Computed values

According to r2SCAN, rhombohedral LiBa<sub>3</sub>PtO<sub>6</sub> (R-3c, #167) has a net magnetization of 0.068 T and a degree of spin polarisation at the Fermi energy of -98 %.
According to r²SCAN shifted to the HSE06 gap, tetragonal NpO<sub>3</sub> (neptunium(VI) oxide) (I4/mcm, #140) has an ordinary refractive index at 589 nm of 2.05 and a c-axis refractive index at 589 nm of 2.31.
According to r2SCAN, monoclinic SrPt<sub>2</sub>GaSn (P2<sub>1</sub>/m, #11) has an Im ε<sub>inter</sub> at ħω = 3 eV of 7.9 and an Im ε<sub>inter</sub> at ħω = 5 eV of 5.6.
According to r²SCAN+rVV10, monoclinic Ba<sub>3</sub>Au<sub>2</sub>Sb<sub>2</sub> (C2/m, #12) has an atomic volume of 33.9 Å³/atom.
At the r²SCAN+U level, orthorhombic Cr<sub>2</sub>TiO<sub>5</sub> (Cmcm, #63) shows a hole effective mass along [100] of 0.52 m_0, a b-axis hole mass m<sub>h</sub>,b of 2.8 m_0 and a hole eff. mass (c direction) of 4.1 m_0.
At the r2SCAN level, CuCl (Pa-3) shows a magnitude of e²qQ/h at the Cl site of 14.4 MHz and a highest ν<sub>NQR</sub>(Cl) of 7.19 MHz.
At the r²SCAN shifted to the HSE06 gap level, monoclinic Na<sub>2</sub>HAsO<sub>4</sub> (P2<sub>1</sub>, #4) shows a refractive index in the long-wavelength limit of 1.58, a high-frequency dielectric constant of 2.49, a refractive index at 589 nm of 1.59, a double refraction at long wavelengths of 0.073, a Δn at 589 nm of 0.075 and a ν<sub>d</sub> of 54.
According to r2SCAN, TmCo4B4 (P42/nmc) has a mean Bader charge on thulium atoms of 1.73 e, a mean Bader charge on cobalt atoms of -0.01 e and a mean Bader charge on boron atoms of -0.42 e.
According to r2SCAN, monoclinic Sc<sub>2</sub>GeO<sub>5</sub> (C2/c, #15) has a m<sub>e</sub>* of 1.30 m_0.
At the r²SCAN+rVV10 level, trigonal Rb<sub>2</sub>PtHgH<sub>6</sub> (P-3m1, #164) shows a density of states effective mass for electrons of 1.6 m_0, a N<sub>c</sub> at 300 K of 5e+19 per cm³, an energy difference between the first and second conduction bands of 1.05 eV, a m<sub>h</sub> of 0.88 m_0, a hole DOS effective mass of 2.3 m_0 and an effective DOS N<sub>v</sub> (T = 300 K) of 9e+19 per cm³.
At the r2SCAN level, ScFeCoP2 (I-4m2) shows a P 3p orbital occupancy per atom of 3.7 and a DOS-weighted average of E − E<sub>F</sub> over occupied P 3p states of -5.73 eV.
At the r2SCAN level, Sn13O10F6 (C2/c) shows a calculated VBM–CBM gap of 2.48 eV.
According to r2SCAN, orthorhombic Na<sub>2</sub>AlUS<sub>5</sub> (Cmc2<sub>1</sub>, #36) has a distance to the convex hull of 89 meV atom⁻¹, a cohesive energy E<sub>c</sub> of 4.32 eV per atom, a density of 3.60 g/cm3 and a ΔE<sub>f</sub> with SOC of -1.443 eV per atom.
At the r²SCAN+rVV10 level, C12H8O2 (P21/c) shows a m<sub>e</sub>* of 2.50 m_0.
According to r2SCAN, orthorhombic Sc<sub>6</sub>MnGa<sub>5</sub> (Immm, #71) has a second-order elastic constant C<sub>44</sub> of 63.2 GPa, a second-order elastic constant C<sub>55</sub> of 12.4 GPa and a second-order elastic constant C<sub>66</sub> of 73.4 GPa.
According to HSE06, Cs5AuBi2 (R-3m) has a calculated VBM–CBM gap of 1.06 eV.